Computed values

| compound | symmetry | case | theory | remark | energy of substitution [eV] |
|---|---|---|---|---|---|
| tetragonal VGa3 | No. 139 | point defect Sn_Ga (site 2 of 2), 1/27 substitution | r2SCAN meta-GGA | - | 1.31 |
| monoclinic ordered Sc0.5Al0.5N | No. 6 | point defect Si_N (site 3 of 6), 1/12 substitution | PET-MAD-S 1.6 (machine-learned potential) | - | 9.11 |
| hexagonal Mn3SnGe2 | No. 191 | point defect Cd_Sn, 1/6 substitution | AM05 | doubtful: it includes the strain energy of another functional's geometry | 1.52 |
| tetradymite-type Bi2Te2Se | R-3m | C substituting for Se, 1 in 7 | HSE06+D3(BJ) | - | 6.25 |
| rhombohedral Ti2Ta2Ru3Cu | No. 160 | point defect Pt_Cu, 1/4 substitution | HSE06 hybrid DFT | - | -1.11 |
| Cs2ZnP2Se6 | P-1 | Cl substituting for Se (site 1 of 6), 1 in 24 | HSE06 hybrid DFT | - | -0.06 |
| cubic ordered Ba0.5Sr0.5Al2 | No. 216 | point defect K_Sr, 1/4 substitution | DFT (PBEsol) | - | 1.28 |
| cubic antiperovskite Ba3SnN | - | point defect In_Sn, 1/8 substitution | r2SCAN+D3(BJ) | doubtful: it includes the strain energy of another functional's geometry | 0.83 |